Simulation summary

* alpha-quartz SiO2 in P3221: DFT (PBEsol) energy per atom referenced to the P1 structure -34.14 meV per atom